Calculated properties

## non-crystalline In-Ga oxide of metal composition In:Ga = 1:2, H atom (neighbours Ga at 1.72 Å (which has 4 O), In at 2.11 Å (5 O); nearest O at 2.43 and 2.49 Å) at interstitial H (charge -1; as H on metal; nearest metals Ga at 1.7 Å, In at 2.1 Å, Ga at 2.5 Å, Ga at 3.1 Å and Ga at 3.4 Å)
HSE06 on r2SCAN geometries results
remark: such values missed their lab check, which had only other elements; a learned potential made the glass; usually not the lowest form at this charge
C_Q (e²qQ/h) of ²H: 0.037 MHz
electric field gradient asymmetry parameter: 0.75

## amorphous In-Zn oxide (In:Zn = 1:2), H atom (of a hydroxyl; nearest O at 0.974 and 1.98 Å; its O has Zn at 2.04 Å (which has 4 O), In at 2.16 Å (6 O), Zn at 2.20 Å (5 O)) at interstitial H (charge +1; as a hydroxyl; nearest metals Zn at 2.4 Å, Zn at 2.5 Å, Zn at 2.5 Å, In at 2.6 Å and Zn at 2.6 Å)
r2SCAN results
remark: such values missed their lab check, which had only other elements; a learned potential made the glass
C_Q (e²qQ/h) of ²H: 0.270 MHz
electric field gradient asymmetry parameter: 0.04

## non-crystalline Ga-Zn oxide of metal composition Ga:Zn = 1:1, H atom (of a hydroxyl; nearest O at 0.973 and 2.10 Å; its O has Ga at 1.86 Å (which has 4 O), Zn at 1.95 Å (4 O)) at interstitial H (charge +1; as a hydroxyl; nearest metals Ga at 2.4 Å, Zn at 2.6 Å, Zn at 2.9 Å, Ga at 3.2 Å and Zn at 3.2 Å)
r2SCAN results
remark: such values missed their lab check, which had only other elements; a learned potential made the glass; includes a lasting rearrangement of the glass
C_Q (e²qQ/h) of ²H: 0.271 MHz
electric field gradient asymmetry parameter: 0.09

## amorphous oxide with a metal composition of In:Ga:Zn = 5:1:6, H atom (neighbours Zn at 1.71 Å (which has 3 O), In at 1.83 Å (4 O); nearest O at 2.51 and 2.52 Å) at an O vacancy holding one H (charge -1; as H on metal; the missing O was bonded to 2 In and 2 Zn; nearest metals Zn at 1.8 Å, In at 1.9 Å, In at 1.9 Å, Zn at 2.5 Å and Zn at 3.1 Å)
r2SCAN results
remark: such values missed their lab check, which had only other elements; a learned potential made the glass; the structure isn't a minimum in HSE06; metals trap two of the electrons, and in HSE06 such forms are almost never as stable as charge +1
C_Q (e²qQ/h) of ²H: 0.047 MHz
electric field gradient asymmetry parameter: 0.74